Calculated properties

## TiO<sub>2</sub> (anatase) with mixed substitutional and interstitial Zn doping (1 in place of Ti and 1 interstitial per 8 f.u.), most favorable arrangement found, P1 symmetry, no external stress, a ≤ b in the ideal anatase frame
GGA-PBEsol results
remark: not checked against measurements; includes local shifts around the defects
site-averaged Ti polar displacement δ<sub>a</sub>: 0.023 angstrom
mean polar off-centring of titanium along the b axis: 0.024 angstrom
mean polar displacement Δ_Ti along c: 0.016 angstrom

## α-quartz SiO2 (space group P3221), C on O's site next to interstitial H, charge 0, spin 1/2, about C1 symmetry, nucleus: O with 2 Si at 1.61 to 1.62 Å, 2.79 Å from the atom with the most spin
r2SCAN on HSE06 geometries results
remark: in a test radical the isotropic part was over 25% off the all-electron value
¹⁷O Fermi contact term: -3.91 MHz
¹⁷O anisotropic hfi parameter (A∥ − a)/2: -4.05 MHz